Computed values

Formula, Symmetry, System, Method, Remark, Result
InGaSeTe, R3m, "Bi substituting for Se, under +1% of biaxial strain in the (0001) plane (on the ordered crystal's own axes), 1 in 7", PBE+D3(BJ), -, lattice parameter a 4.089 angstrom; c-axis length 24.74 angstrom; mean distance between the dopant and its 3 nearest neighbours 2.769 angstrom; volume change per atom 0.184 %
MnP-type CrP, Pnma, "(100) surface, 8.0 Å film", PBEsol, doubtful, magnetic moment 0.00 μB/atom